Computed values

C10H8F2O2 (space group P1) was studied in r²SCAN+rVV10, where its electron effective mass at 24° from the a axis equals 2.1 m0, its m$_{e}$* (24° from [1$\bar{1}$1]) equals 3.5 m0 and its m$_{e}$* (18° from [1$\bar{1}$$\bar{1}$]) equals 8.7 m0.
Within r²SCAN+rVV10, C$_{15}$H$_{14}$N$_{4}$O (space group No. 2) is found to have an electron effective mass at 2° from the a axis of 5.8 m0 and a m$_{e}$* (5° from [01$\bar{1}$]) of 30 m0.
Within DFT (r2SCAN), Ac2MnPuS6 (space group R-3) is found to have an electron effective mass in the ab plane of 5.2 m0 and an electron effective mass along the c axis of 6.9 m0.
Within DFT (r2SCAN), LaMgON (space group Pmc21) is found to have an electron effective mass along the a axis of 0.24 m0, an electron effective mass along the c axis of 0.60 m0 and an electron effective mass m$_{e}$* along the b direction of 0.63 m0.
PbY$_{6}$O$_{12}$ (space group No. 2) was studied in DFT (r2SCAN), where its electron effective mass at 7° from the a axis equals 0.72 m0, its electron effective mass in a direction tilted 8 degrees from the perpendicular to the ab plane equals 6.5 m0 and its effective electron mass along a direction 7° from [010] equals 28 m0.
Within r²SCAN+U+rVV10, CsBa$_{2}$VCl$_{8}$ (space group No. 10) is found to have an electron effective mass m$_{e}$* along the b direction of 4.0 m0 and an electron effective mass along the a axis of 7.6 m0.
Within r²SCAN+U+rVV10, CsNaV$_{2}$Cl$_{8}$ (space group No. 148) is found to have an electron effective mass in the ab plane of 10 m0 and an electron effective mass along the c axis of 15 m0.
Within r²SCAN+rVV10, Cs$_{3}$Au$_{3}$As$_{2}$ (space group No. 166) is found to have an electron effective mass in the ab plane of 0.51 m0 and an electron effective mass along the c axis of 0.68 m0.